{"formula": "a-InZnO (In:Zn = 1:3)", "case": "O atom (of a hydroxyl; neighbours In at 2.25 Å (which has 5 O), In at 2.27 Å (6 O), In at 2.34 Å (6 O); H at 0.994 Å; 0.99 Å from the defect) at interstitial H (charge -1; as a hydroxyl; nearest metals Zn at 2.6 Å, In at 2.7 Å, In at 2.8 Å, Zn at 2.9 Å and Zn at 2.9 Å)", "xc": "HSE06 ΔSCF on r2SCAN geometries", "remark": "a learned potential made the glass; it may ionize in a larger cell; metals trap two of the electrons, and in HSE06 such forms are almost never as stable as charge +1; without the cell's charged background, about 0.2 eV higher per unit of positive charge", "O 1s XPS binding energy shift vs. the mean over O atoms in the defect-free film [eV]": 1.26}
{"formula": "thermal ALD of Ru on Ru(0001) from Ru(EtCp)(dmpd), then O2, then NH3", "case": "doses: 10 Pa for 2 s then 100 Pa for 10 s then 100 Pa for 10 s, with 5 s purges, dmpd: 2,4-dimethylpentadienyl", "xc": "a mean-field microkinetic model on rev-vdW-DF2 (worse than guessing on published processes)", "remark": "this model missed its lab check; the model has no sink for the precursor's carbon, so any that stays limits growth; rests on which adsorbates are assumed to crowd each other; the precursor may go on decomposing, so the real window may end far lower; the film may be impure; the window has gaps", "ALD window lower temperature limit, 50–400 °C scan [°C]": 225}
{"formula": "F–Si(100)(2×1) with one Si–F bond per dimer atom", "case": "C atom (in CH3; bonded to 3 H, and to Si of the surface) of reacted GaMe3 (split into C2H6Ga (on Si) and CH3 (on Si)), adsorbate coverage of 0.85 per nm²", "xc": "HSE06 ΔSCF on r2SCAN+rVV10 geometries", "remark": "not checked against measurements; other products may be lower", "ΔBE(C 1s) vs. C bonded to 3 H and Ga in GaMe3(g) [eV]": 0.11}
{"formula": "otherwise Cl-terminated Si(001)-(2×1)", "case": "reaction H* + H* → H2(g) (recombinative desorption) at the two atoms of one dimer (Ge-H and Ge-H), slab model with a 2.36 nm² lateral cell", "xc": "r2SCAN+rVV10", "d(H–H) at the TS (bond formed) [Å]": 1.04, "transition-state interatomic distance of the Ge–H bond broken in the reaction, smaller of two values [Å]": 1.72, "R(Ge-H) in the transition-state geometry, longer of the two bonds broken [Å]": 1.99, "lower bound on the imaginary vibrational wavenumber of the transition state [cm⁻¹]": 1171}